We ran PW91 on the I_Se defect in pyrite-type CdSe2 (Pa-3, No. 205) (1 out of 16) and found that its net magnetic moment of the simulation cell (spin only) is 1 μ_B and its largest on-site spin moment is 0.262 μ_B. We ran PBE0 on the H_i⁰ defect in trigonal selenium (periodic cell with 27 atoms) (remark: doubtful) and found that its net magnetic moment of the simulation cell (spin only) is 0.000 μ_B and its largest on-site spin moment is 0.000 μ_B. When the v_Ge⁰ defect in a sheet of GeSSe (supercell of 36 atoms at an in-plane biaxial strain of -1%) is calculated with LDA (remark: doubtful), the net magnetic moment of the simulation cell (spin only) is 0.006 μ_B. We ran PBEsol on the v_In⁰ defect (site 1 of 2) in AlGaIn2P4 (I-4, No. 82) (periodic cell with 32 atoms) (remark: doubtful) and found that its net magnetic moment of the simulation cell (spin only) is 0.183 μ_B and its largest on-site spin moment is 0.019 μ_B. When the Cd_Ga defect (next to 1 Ga and 3 Te) in Ga2TeSe (P-6m2, No. 187) (1 out of 16) is calculated with LDA (remark: doubtful), the net magnetic moment of the simulation cell (spin only) is 0.330 μ_B and the largest on-site spin moment is 0.015 μ_B. When the N_O defect (3-fold site) in M'-type yttrium tantalate (with 3.12% nitrogen) is calculated with r²SCAN, the net magnetic moment of the simulation cell (spin only) is 1 μ_B and the largest on-site spin moment is 0.592 μ_B. We ran PBEsol on Ca substituting for Na (site 2 of 3) in Na2TaO3 (C2/m) (1 in 12) (remark: doubtful: the moment doesn't fit the electron count, so bands are partly filled on this k-mesh) and found that its net magnetic moment of the simulation cell (spin only) is 0.801 μ_B and its largest on-site spin moment is 0.052 μ_B. We ran mBJ on the v_B⁰ defect in AlBN2 (Pm, No. 6) (periodic cell with 32 atoms) and found that its net magnetic moment of the simulation cell (spin only) is 1 μ_B and its largest on-site spin moment is 0.328 μ_B. We ran PBEsol on the v_N⁰ defect (5-fold site) in NaSi2N3 (Cm, No. 8) (periodic cell with 36 atoms) (remark: doubtful: it relaxed to a cell whose proportions differ from the given one's by over 8%) and found that its net magnetic moment of the simulation cell (spin only) is 0.999 μ_B and its largest on-site spin moment is 0.169 μ_B. When the H_O defect in Ge2N2O (Cmc21, No. 36) (with 16.7% hydrogen) is calculated with PBEsol+D3(BJ), the net magnetic moment of the simulation cell (spin only) is 0.999 μ_B and the largest on-site spin moment is 0.175 μ_B. When Ga substituting for Si in GeSiN2O (P21) (1 in 6) is calculated with LDA, the net magnetic moment of the simulation cell (spin only) is 0.997 μ_B and the largest on-site spin moment is 0.217 μ_B. When the v_Ga⁰ defect (site 2 of 3) in Ga3InSe4 (P21/m, No. 11) (periodic cell with 32 atoms) is calculated with r2SCAN+D3(BJ)-ATM (remark: doubtful: the moment doesn't fit the electron count, so bands are partly filled on this k-mesh), the net magnetic moment of the simulation cell (spin only) is 0.656 μ_B and the largest on-site spin moment is 0.100 μ_B. We ran HSEsol on the Ag_Cu defect in CFTS (Fmm2, No. 42) (1 out of 8) and found that its net magnetic moment of the simulation cell (spin only) is 0.000 μ_B and its largest on-site spin moment is 3.268 μ_B. When the Fe_Be defect in BeNaAs (P63/mmc, No. 194) (1 out of 8) is calculated with LDA (remark: doubtful: the moment doesn't fit the electron count, so bands are partly filled on this k-mesh), the net magnetic moment of the simulation cell (spin only) is 3.556 μ_B and the largest on-site spin moment is 2.747 μ_B. We ran r2SCAN+D3(BJ) on the Sb_Zn defect in zinc silicate-II (1 out of 8) and found that its net magnetic moment of the simulation cell (spin only) is 1 μ_B and its largest on-site spin moment is 0.279 μ_B. When the Al_Si defect (site 1 of 2) in α-silicon nitride (P31c, No. 159) (1 out of 12) is calculated with PBE (remark: doubtful), the net magnetic moment of the simulation cell (spin only) is 0.499 μ_B and the largest on-site spin moment is 0.106 μ_B.